FeZn13 (C2/m)
functional: PBEsol+SOC
DOS within ~0.4 eV of E<sub>F</sub>: 0.285 states/eV per atom

Ca3Sc2HfO9 (P-3m1)
functional: MACE-MPA-0 (machine-learned potential)
min. optical phonon freq. at Γ (imag. as negative): -191.7 1/cm

In<sub>4</sub>Ga<sub>3</sub>P<sub>6</sub>Sb (No. 160), on the lattice of In4Ga3As6Sb
functional: hybrid DFT (HSE06)
theoretical bandgap energy: 0.00 eV

Co<sub>6</sub>IrGe<sub>4</sub> (No. 156)
functional: vdW-DF2
DOS within ~0.4 eV of E<sub>F</sub>: 1.076 states/eV per atom
spin polarisation near the Fermi level: -32.85 %
maximum site-projected spin moment: 1.429 Bohr magnetons